DFT results

monoclinic BiSbSTe<sub>2</sub> (space group Pm, #6), +2.25% biaxial strain in the (001) plane | CHGNet 0.3.0 (machine-learned potential) (remark: doubtful: it relaxed to a cell whose proportions differ from the given one's by over 8%) | energy difference ΔE with respect to the unstrained lattice: 1.892 meV atom⁻¹ | mean in-plane normal stress in the tension-positive convention: 0.350 GPa
orthorhombic MnNiCl<sub>4</sub> (space group Cmmm, #65), +0.75% shear strain between [001] and [010] | PET-OMat-S (machine-learned potential) | energy difference ΔE with respect to the unstrained lattice: 0.078 meV atom⁻¹ | shear stress component: 0.150 GPa
monoclinic YGaAlN<sub>3</sub> (space group P2<sub>1</sub>, #4), +2.4% uniaxial strain along [010], other dimensions held | PET-OMAD-S (machine-learned potential) | energy difference ΔE with respect to the unstrained lattice: 5.543 meV atom⁻¹ | stress along the uniaxial loading direction (positive for tension): 5.656 GPa
AlGaPAs (space group Pmc21), +3.6% shear strain between [001] and [010] | GFN1-xTB (tight binding) | energy difference ΔE with respect to the unstrained lattice: 2.441 meV atom⁻¹ | shear stress component: 0.979 GPa
TiSSe, sheet, -1.2% uniaxial strain in its plane, at right angles to a shortest lattice vector | GFN1-xTB (tight binding) | energy difference ΔE with respect to the unstrained lattice: 0.782 meV atom⁻¹ | uniaxial stress (tension positive): -0.476 N/m
NaBiF2Br2 (space group P4mm), -1% biaxial strain in the (001) plane | PBEsol | energy difference ΔE with respect to the unstrained lattice: 0.831 meV atom⁻¹ | mean in-plane normal stress in the tension-positive convention: -0.731 GPa
La2NiSnO6 (space group P21/c), +0.5% biaxial strain in the (001) plane | MACE-MPA-0 (machine-learned potential) | energy difference ΔE with respect to the unstrained lattice: 0.428 meV atom⁻¹ | mean in-plane normal stress in the tension-positive convention: 1.029 GPa
Heusler MnNi<sub>2</sub>Ge, +3% uniaxial strain along [001], other dimensions held | PET-OMat-S (machine-learned potential) | energy difference ΔE with respect to the unstrained lattice: 5.103 meV atom⁻¹ | stress along the uniaxial loading direction (positive for tension): 4.344 GPa
orthorhombic SnSi<sub>2</sub>O<sub>6</sub> (space group C222, #21), -0.8% biaxial strain in the (001) plane | rigid-ion Morse (force field) | energy difference ΔE with respect to the unstrained lattice: 0.644 meV atom⁻¹ | mean in-plane normal stress in the tension-positive convention: -0.771 GPa
orthorhombic SnSiO<sub>4</sub> (space group Cmmm, #65), +1.6% biaxial strain in the (100) plane | rigid-ion Morse (force field) | energy difference ΔE with respect to the unstrained lattice: 6.409 meV atom⁻¹ | mean in-plane normal stress in the tension-positive convention: 6.228 GPa
Ga3AlO6 (space group R3), +3% biaxial strain in the (0001) plane | GFN1-xTB (tight binding) | energy difference ΔE with respect to the unstrained lattice: 16.50 meV atom⁻¹ | mean in-plane normal stress in the tension-positive convention: 8.187 GPa
lonsdaleite (C) (space group P6<sub>3</sub>/mmc, #194), -1% biaxial strain in the (0001) plane | LCBOP (force field) | energy difference ΔE with respect to the unstrained lattice: 4.628 meV atom⁻¹ | mean in-plane normal stress in the tension-positive convention: -13.53 GPa
orthorhombic Cu<sub>12</sub>Sn<sub>3</sub>Sb (space group Pmm2, #25), +1.5% biaxial strain in the (001) plane | PET-OMat-S (machine-learned potential) | energy difference ΔE with respect to the unstrained lattice: 2.163 meV atom⁻¹ | mean in-plane normal stress in the tension-positive convention: 1.628 GPa
monoclinic MnFe<sub>4</sub>Pt<sub>2</sub>Ni<sub>3</sub> (space group Pm, #6), -1% uniaxial strain along [010] | MACE-MPA-0 (machine-learned potential) | energy difference ΔE with respect to the unstrained lattice: 0.884 meV atom⁻¹ | stress along the uniaxial loading direction (positive for tension): -2.259 GPa
orthorhombic Zn<sub>4</sub>SSe<sub>2</sub>Te (space group Pmm2, #25), +2% uniaxial strain along [100] | MACE-MPA-0 (machine-learned potential) | energy difference ΔE with respect to the unstrained lattice: 1.910 meV atom⁻¹ | stress along the uniaxial loading direction (positive for tension): 1.240 GPa
orthorhombic ReMn<sub>5</sub>Pt<sub>2</sub> (space group Amm2, #38), -2.4% uniaxial strain along [001], other dimensions held | PBEsol (remark: doubtful) | energy difference ΔE with respect to the unstrained lattice: 12.07 meV atom⁻¹